LAK with a full core hole on r²SCAN geometries run on melt-quenched amorphous InGaZnO₄ (quench rate 3 K/ps), random O atom, defectless (remark: such values missed their lab check; a learned potential made the glass) finished: onset of the O K-edge absorption (where the cross-section reaches 0.25 Mb, with 1 eV broadening, calibrated to ZnO's measured peak, mean over 32 sites) = 532.19 eV, onset of the O K-edge absorption (where the cross-section reaches 0.25 Mb, with 1 eV broadening, calibrated to ZnO's measured peak, lowest of 32 sites) = 530.91 eV, onset of the O K-edge absorption (where the cross-section reaches 0.25 Mb, with 1 eV broadening, calibrated to ZnO's measured peak, highest of 32 sites) = 533.47 eV, scatter (1σ) of the onset of the O K-edge absorption (over 32 sites) = 0.49 eV, onset of the O K-edge absorption (where the cross-section reaches 0.25 Mb, with 1 eV broadening, calibrated to ZnO's measured peak, mean over the 6 sites where it's bonded to 2 Ga and 1 Zn) = 532.61 eV, onset of the O K-edge absorption (where the cross-section reaches 0.25 Mb, with 1 eV broadening, calibrated to ZnO's measured peak, mean over the 3 sites where it's bonded to 1 Ga and 2 Zn) = 532.21 eV